Calculated properties

A neutral Sr interstitial in Sr2Al7Si in P-4m2 (40-atom cell) was studied in r2SCAN, where its largest shift of a host atom equals 1.379 Å.

Within r2SCAN, neutral Li_i in Cd2Hg3ZnSe6 in P3m1, trigonal (calculated in a cell of 36 atoms) is found to have a largest shift of a host atom of 0.465 Å.

Neutral V_Nb (14-fold site) in Ti4Nb3Pd in Pmmm, orthorhombic (calculated in a cell of 32 atoms) was studied in r2SCAN, where its largest shift of a host atom equals 0.296 Å.

A neutral Ag interstitial in Mg2AgInS4 in Cm (32-atom cell) was studied in r2SCAN, where its largest shift of a host atom equals 1.782 Å.

Neutral O_i in CrFe4Ir in F-43m, cubic (calculated in a cell of 24 atoms) was studied in PBEsol (remark: doubtful: a label or description may not fit the structure that was computed), where its largest shift of a host atom equals 0.763 Å.

A neutral Ni vacancy in Ru2CoNi2Al5 in P4/mmm (40-atom cell) was studied in r2SCAN, where its largest shift of a host atom equals 0.052 Å.

A neutral Al interstitial in CaPd4Al6 in P-6m2 (33-atom cell) was studied in r2SCAN, where its largest shift of a host atom equals 2.170 Å.

Within r2SCAN, neutral V_Sn (site 1 of 3) in Sn3GeSi10 in R3m, rhombohedral (calculated in a cell of 42 atoms) is found to have a largest shift of a host atom of 2.396 Å.

Neutral Ni_i in Ni3Ga7 in Im-3m, cubic (calculated in a cell of 40 atoms) was studied in r2SCAN, where its largest shift of a host atom equals 0.111 Å.

Neutral Xe_i in CaScSb in P4/nmm, tetragonal (calculated in a cell of 24 atoms) was studied in r2SCAN, where its largest shift of a host atom equals 0.302 Å.

Within r2SCAN, a neutral Y vacancy (next to 1 Au and 1 O) in Y4AuGaO in P21/m (28-atom cell) is found to have a largest shift of a host atom of 0.156 Å.

Neutral H_i in CsNaPbF6 in P312, trigonal (calculated in a cell of 27 atoms) was studied in HSE06, where its largest shift of a host atom equals 1.879 Å.

Within r2SCAN, neutral He_i in Cr3N in P312, trigonal (calculated in a cell of 24 atoms) is found to have a largest shift of a host atom of 0.294 Å.

Within r2SCAN, neutral Ga_i in GaBAs2 in I-42d, tetragonal (calculated in a cell of 64 atoms) is found to have a largest shift of a host atom of 2.201 Å.

Neutral Pt_Al in CaPtAl in Pbcm, orthorhombic (calculated in a cell of 24 atoms) was studied in r2SCAN, where its largest shift of a host atom equals 0.184 Å.

Within r2SCAN, neutral Al_i in Ba3AlN3 in P63/m, hexagonal (calculated in a cell of 42 atoms) is found to have a largest shift of a host atom of 1.509 Å.

Within PBEsol, a neutral Kr interstitial in Na2NiFeF7 in Imma (44-atom cell) (remark: not the ground state) is found to have a largest shift of a host atom of 2.316 Å.

Within r2SCAN, neutral V_C (site 3 of 3) in Sn3Si4C3 in P1, triclinic (calculated in a cell of 30 atoms) is found to have a largest shift of a host atom of 0.406 Å.

Within r2SCAN, a neutral Cu interstitial in Ga6SbAs5 in P31m (36-atom cell) is found to have a largest shift of a host atom of 0.152 Å.

Neutral S_i in Ge6SSe3Te2 in P1, triclinic (calculated in a cell of 36 atoms) was studied in PBEsol, where its largest shift of a host atom equals 1.144 Å.

Within r2SCAN, a neutral O interstitial in Ta3Mo2 in P4/mmm (40-atom cell) is found to have a largest shift of a host atom of 0.322 Å.

Neutral O_i in ordered Cd0.5Zn0.5S in Pmm2, orthorhombic (calculated in a cell of 24 atoms) was studied in r2SCAN, where its largest shift of a host atom equals 0.426 Å.

Neutral Zr_i in Sc4ZrO in P-1, triclinic (calculated in a cell of 36 atoms) was studied in r2SCAN, where its largest shift of a host atom equals 0.724 Å.

Neutral N_i in MgRhSi2 in Cmcm, orthorhombic (calculated in a cell of 32 atoms) was studied in r2SCAN, where its largest shift of a host atom equals 0.354 Å.